Calculated properties

Compound	Symmetry	Theory	Largest altermagnetic splitting [eV]	Mean altermagnetic splitting [eV]	Lead of the best altermagnetic order over the best other [meV per magnetic atom]
Ca1 Mo1 O3	P2₁/c	r²SCAN+U	0.36	0.069	2.1
Cs1 H3 V1	P6₃/mmc	r²SCAN+rVV10	0.02	0.002	1.7
Fe1 Mn1 O3	Cc	r²SCAN+U	0.18	0.055	11.3
NaFeF4	I41md	r²SCAN+U	0.28	0.046	18.4
ScMoO3	R3c	r²SCAN+U	0.20	0.032	10.8
Cu1 F5 Sr1	C2/c	r2SCAN	0.11	0.021	0.1
Cu1 Fe1 O5 P1	C2/c	r2SCAN	0.33	0.067	22.5
Fe2 Ge1 Se4	Pmn2₁	r2SCAN	0.06	0.008	4.0
Mo2 Nb1 O6	Pc	r²SCAN+U	0.16	0.031	6.0
Co2RhCl6	Pnnm	r²SCAN+rVV10	0.37	0.060	16.7
Cd1 Cl4 Mn1	Fdd2	r²SCAN+U+rVV10	0.40	0.043	2.7
Co2 Ga2 S3 Se2	C2	r2SCAN	0.47	0.067	7.4
Ag1 Cl3 Mn1	Cmc2₁	r²SCAN+rVV10	0.17	0.023	0.7
Fe2 Li2 O1 Se3	Pc	r2SCAN	0.21	0.039	72.9
double perovskite Ca2FeOsO6	P21/c	r2SCAN	0.14	0.025	7.7
MnFeF4	I41md	r²SCAN+U	0.31	0.064	7.3
ordered MnSe₀.₂₅S₀.₇₅	Imm2	r2SCAN	0.89	0.193	55.7
NaBiCu2O4	P4/nmm	r2SCAN	0.27	0.056	3.7
As1 K1 Mn2 Te1	I4mm	r2SCAN	0.77	0.312	3.1
MnI2	Pnma	r²SCAN+U+rVV10	0.23	0.016	1.2
LiCuMnTe2	Fdd2	r2SCAN	0.31	0.063	21.0
MgReO3	R3c	r2SCAN	0.19	0.032	56.6
Li1 Ni2 O4 Sc1	Cmmm	r²SCAN+U	0.31	0.042	0.7
O3 Th1 V1	Pnma	r²SCAN+U	0.08	0.007	4.1
Cr2 O5 P1	C2/c	r²SCAN+U	0.10	0.034	4.4
Mg1 Mn1 S2	Pnnm	r²SCAN+rVV10	0.44	0.106	33.7
MnGeP2	I-42d	r2SCAN	0.33	0.044	78.1
Br1 Cl2 Cr1 Cs1	Cc	r²SCAN+rVV10	0.18	0.045	22.9
FeBrF2	C2221	r²SCAN+U	0.22	0.051	26.4
Cs4Fe3F10	Cmce	r²SCAN+U	0.00	0.000	0.0
manganese(II) chloride	P4₂/mnm	r²SCAN+U+rVV10	0.66	0.117	15.1
Br4 Cu1 Fe1	P4̄2c	r²SCAN+U+rVV10	0.17	0.036	3.2